At the HSE06 level, ordered CaS₀.₈Se₀.₂(010) surface (C2/m) (6.0 Å slab) shows a calculated minimum vertical band gap of 2.285 eV. At the HSE06 level, the (110) surface of SnGe3 (Pmm2) (10.6 Å film, hydrogen-capped) shows a calculated minimum vertical band gap of 1.482 eV. At the HSE06 level, ordered Ga₀.₅Al₀.₅As₀.₅Sb₀.₅(010) surface (Pmc2₁) (21.6 Å slab) shows a calculated minimum vertical band gap of 0.889 eV. According to HSE06, ordered In₀.₄Ga₀.₆As₀.₂Sb₀.₈(010) surface (Imm2) (4.4 Å slab) has a calculated minimum vertical band gap of 1.109 eV. At the HISS level, the (010) surface of SnS (P212121) (8.9 Å film) shows a calculated minimum vertical band gap of 1.850 eV. When bulk SnS (orthorhombic, Pnma) is measured, the smallest direct gap is 1.3 eV. According to HSE06, ordered Zr₀.₅Ti₀.₅GeO₄(010) surface (Cmm2) (9.8 Å slab) has a calculated minimum vertical band gap of 2.960 eV. According to HSE06, CsPO2H2 (Pnma) has a calculated minimum vertical band gap of 6.731 eV. At the HSE06 level, lanthanum indate (P6₃/mmc) shows a calculated minimum vertical band gap of 3.977 eV.